Calculations on a (001)-oriented CaTiO3/CaHfO3 perovskite superlattice (alternating 1 and 1 cation layers, zero stress, space group P21, pseudocubic axes with a ≤ b) with PBEsol on r2SCAN+rVV10 geometries (remark: not checked against measurements) yield a ⟨Z*aa⟩ of Ca of 2.40 e, an average Born effective charge of Ca along the b axis of 2.46 e, an average Born effective charge of Ca along the c axis of 2.44 e, a ⟨Z*aa⟩ of Ti of 6.22 e, an average Born effective charge of Ti along the b axis of 6.16 e and an average Born effective charge of Ti along the c axis of 5.81 e.